{"formula": "Mn2VTe5", "sg": "C2/c", "xc": "r²SCAN+rVV10", "maximum atomic magnetic moment μ_max [μ_B]": 4.12, "magnetization [T]": 0.62, "modulus of the electron spin polarization P(E_F) [%]": 100, "lowest energy among non-FM spin configurations, referenced to FM [meV per magnetic atom]": 42}
{"formula": "Zn3In2O4", "sg": "R-3m, no. 166", "xc": "r²SCAN", "density ρ [g/cc]": 6.31, "decomposition energy ΔE_d (compound minus competing phases) [meV/atom]": 17, "atomisation energy per atom [eV per atom]": 3.70, "electronic density of states at the Fermi level N(E_F) [per eV per atom]": 0.08}
{"formula": "CoSiTe4", "sg": "P21", "xc": "r²SCAN+rVV10", "density ρ [g/cc]": 6.25, "decomposition energy ΔE_d (compound minus competing phases) [meV/atom]": 82, "atomisation energy per atom [eV per atom]": 3.39, "electronic density of states at the Fermi level N(E_F) [per eV per atom]": 0.17}
{"formula": "IrWSe5", "sg": "P-1, no. 2", "xc": "r²SCAN+rVV10", "density ρ [g/cc]": 8.60, "decomposition energy ΔE_d (compound minus competing phases) [meV/atom]": 54, "atomisation energy per atom [eV per atom]": 4.62, "electronic density of states at the Fermi level N(E_F) [per eV per atom]": 0.21}
{"formula": "Ga2RuO6", "sg": "Pbcn, no. 60", "xc": "PET-OMat, harmonic, on a structure that the potential relaxed and DFT didn't", "lowest zone-center optical phonon frequency (MLIP, imaginary shown as negative) [cm^-1]": 66, "maximum phonon frequency at Γ from a machine-learned interatomic potential (no NAC) [cm^-1]": 725, "lowest phonon frequency at cell-doubling wavevectors from a machine-learning potential (negative if imaginary) [cm^-1]": 35, "wavenumber of the largest imaginary mode from a machine-learned force field (written as negative, 0 if absent) [cm^-1]": 0, "phonon ω_max (MLIP) [cm^-1]": 725, "average vibrational frequency calculated with a machine-learned force field [cm^-1]": 361}
{"formula": "Sb2B9N9", "sg": "P321, no. 150", "xc": "diffusion Monte Carlo on cohesion (with LDA's fixed nodes)", "DMC cohesive energy [eV per atom]": 6.39}
{"formula": "Nb3Mo2C", "sg": "C2/m", "xc": "r²SCAN", "mean atomic volume [Å³/atom]": 15.2}
{"formula": "Sr10Mg5WMo4O30", "sg": "P-1", "xc": "r²SCAN", "formation energy from the elements [eV per atom]": -2.92}